{"compound": "intermetallic Pt₂Pd₂Ni₅", "space_group": "C2/m", "method": "EAM (force field)", "remark": "without LO-TO splitting", "top optical phonon [cm-1]": 249}
{"compound": "intermetallic Zr₅AgIn₄", "space_group": "P4/mmm", "method": "MACE-MPA-0 (machine-learned potential)", "remark": "without LO-TO splitting", "top optical phonon [cm-1]": 164}
{"compound": "intermetallic TiPt₂Cu", "space_group": "P4/mmm", "method": "MACE-MPA-0 (machine-learned potential)", "remark": "without LO-TO splitting", "top optical phonon [cm-1]": 255}
{"compound": "intermetallic PdCuIn₄", "space_group": "I422", "method": "PBEsol", "remark": "without LO-TO splitting", "top optical phonon [cm-1]": 200}
{"compound": "VCo₂NiSi₅ (vanadium cobalt nickel silicide)", "space_group": "Imm2", "method": "SevenNet-0 (machine-learned potential)", "remark": "without LO-TO splitting", "top optical phonon [cm-1]": 380}
{"compound": "Pd2ZnIn2", "space_group": "P4/mbm", "method": "PBEsol", "remark": "without LO-TO splitting", "top optical phonon [cm-1]": 205}
{"compound": "Sr₂HfTe₄ (strontium hafnium telluride)", "space_group": "Pbam", "method": "PET-OMAD-S (machine-learned potential)", "remark": "without LO-TO splitting", "top optical phonon [cm-1]": 165}
{"compound": "Nb5Mn", "space_group": "P4/mmm", "method": "MACE-MPA-0 (machine-learned potential)", "remark": "without LO-TO splitting", "top optical phonon [cm-1]": 246}
{"compound": "intermetallic Ti₃TaMo₈", "space_group": "Immm", "method": "EAM (force field)", "remark": "without LO-TO splitting", "top optical phonon [cm-1]": 292}
{"compound": "Cs₂BaI₄ (cesium barium iodide)", "space_group": "C2/m", "method": "PET-MAD-S 1.6 (machine-learned potential)", "remark": "without LO-TO splitting", "top optical phonon [cm-1]": 104}
{"compound": "intermetallic Pd₇Ag₂", "space_group": "P3̄1m", "method": "EAM (force field)", "remark": "without LO-TO splitting", "top optical phonon [cm-1]": 184}
{"compound": "LiFeCl4", "space_group": "I-4", "method": "PBEsol", "remark": "without LO-TO splitting", "top optical phonon [cm-1]": 373}